1. Li₆NiBr₈ (space group No. 225): HSE theoretical least direct gap 3.80 eV